{"formula": "grain-boundary diffusion of W along the (20-21)[1-210] symmetric tilt boundary of hcp Ru", "xc": "r²SCAN", "remark": "this method missed its lab check", "energy of the segregated solute minus that at its most stable site in bulk Ru [eV]": -0.20}